DFT results

When chalcopyrite AuInS₂ is calculated with DFT (r2SCAN), the volume per atom is 24.2 Å^3/atom.

We ran DFT (r2SCAN) on ordered GeS₀.₇₅Se₀.₂₅ (space group I4/mmm) and found that its volume per atom is 20.3 Å^3/atom.

We ran PET-OMat-S (machine-learned potential) on AlB₅N₆ (space group P3m1) and found that its volume per atom is 6.7 Å^3/atom.

We ran DFT (PBEsol) on B7NP6 (space group I-4m2) (-2.4% uniaxial strain along [001]) and found that its volume per atom is 10.6 Å^3/atom.

When CrSe2 (space group Pa-3) is calculated with HISS, the volume per atom is 19.3 Å^3/atom.

We ran PET-OMat-S (machine-learned potential) on BeCd₃Te₄ (space group Amm2) and found that its volume per atom is 32.6 Å^3/atom.

When MgZn₂S₂Se (space group P3m1) is calculated with DFT (PBEsol), the volume per atom is 21.4 Å^3/atom.

We ran DFT (r2SCAN) on SnGe3Si6 (space group R3m) (+1.2% biaxial strain in the (0001) plane) and found that its volume per atom is 22.7 Å^3/atom.

We ran TM on LaWO₄ (space group Cmmm) and found that its volume per atom is 14.5 Å^3/atom.

When VAu (space group P4/nmm) is calculated with hybrid DFT (HSE06), the volume per atom is 15.5 Å^3/atom.

When Nb6Ga2C (space group P4/mmm) is calculated with DFT (PBEsol), the volume per atom is 15.8 Å^3/atom.

When MgAg₂SnTe₄ (space group I-4) (+1.2% strain applied along the [100] axis) is calculated with DFT (r2SCAN), the volume per atom is 33.7 Å^3/atom.